Gd₃AlO [Pm3̄m] by r²SCAN => shear modulus G 51.5 GPa, elastic modulus 128 GPa, Poisson's ratio 0.25, density ρ 7.82 g/cm^3, bulk modulus (K) 84.8 GPa, elastic anisotropy (universal index) 0.01
Co₃Ir₂ [C2/m] by r²SCAN => E_form 0.1 eV per atom
Tl₂TiCl₆ [Fm3̄m] by r2SCAN+rVV10 => occupation n_6s per Tl atom 2.0, thallium 6s band centre (filled states only, valence band top at zero) -2.63 eV, occupation n_6p per Tl atom 0.7, occupation n_3d per Ti atom 2.4, occupation n_3p per Cl atom 5.4, chlorine 3p band centre (filled states only, valence band top at zero) -1.70 eV
Mg₃NiAl₃Ge₂ [P6̄2m] by r²SCAN => C11 154 GPa, C12 49.0 GPa, C13 52.3 GPa, C33 134 GPa, C44 53.8 GPa